Computed values

MnSnIn<sub>4</sub>S<sub>8</sub> in R3m, no. 160, neutral In monovacancy (6-fold site), 28-atom supercell, referenced to the pure elements by DFT-PBEsol (remark: not the ground state) => E<sub>form</sub> 1.77 eV
FePt<sub>2</sub>Zn in P4/mmm, no. 123 by PBEsol+DMFT => largest paramagnetic-state d-shell local moment at long times 2.769 μB, max. instantaneous d moment 2.933 μB